HSE06 + SOC predicts that CaSrP2 (No. 189) has an intrinsic σ/τ at 600 K of 0.00012 ×10¹⁸ per Ω m s and an intrinsic σ/τ at 900 K of 0.0096 ×10¹⁸ per Ω m s.
r2SCAN + SOC gives n-type conduction in AlPO4 (No. 4) a 900 K Seebeck coefficient when doped to 1e+18 carriers per cubic centimeter of -563 μV/K, a 900 K Seebeck coefficient when doped to 1e+19 carriers per cubic centimeter of -366 μV/K and a 900 K Seebeck coefficient when doped to 1e+20 carriers per cubic centimeter of -179 μV/K.
r2SCAN+U gives MnTeO3 (No. 62) a c_v at 298 K of 0.440 J/g·K.
r²SCAN gives LiNdTiO4 (P4/nmm) (at 300 K) a phonon thermal conductivity (κ_ph) of 5.9 W m-1 K-1, a κ_lat without phonon-isotope scattering of 5.9 W m-1 K-1, a κ_lat (grain size 100 nm) of 4.3 W m-1 K-1, a phononic thermal diffusivity of 2.2 mm²/s, a constant-volume volumetric heat capacity ρc_v of 2.65 MJ/(m³ K) and a heat-capacity-weighted anharmonic linewidth-to-frequency ratio in percent of 3.3.
As measured, TaK2Cl6 (phase not stated) has a refractive index of 1.789. HSE predicts that TaK2Cl6 (No. 225) has an optical permittivity ε_opt of 3.10, an optical refractive index of 1.76, a refractive index anisotropy (Δn) of 0.000, an optical reflectivity at photon energies below E_g of 0.076 and an optical polarizability of 23.1 Å³ per formula unit.
r²SCAN predicts that BaBPO5 (P3221) (at 600 K) has a phonon frequency below which 50% of the heat is carried of 70 1/cm and a phonon frequency below which 90% of the heat is carried of 674 1/cm.
PBEsol + SOC predicts that PtSrSi (No. 198) has a plasma frequency of 2.5 eV, a Fermi-surface rms of the electron group velocity of 0.54 ×10⁶ m/s, an electronic density of states N(E_F) for both spin directions of 0.19 per eV per atom, an electron–phonon mass-enhancement parameter λ of 0.17, an electron–phonon transport coupling constant λ_tr of 0.16 and a λ_tr-weighted median phonon energy of 13 meV.
HSE predicts that the Ta 4f7/2 core level of AgTa(PO4)2 (C2/m) has a binding energy relative to the valence band maximum of 25.09 eV.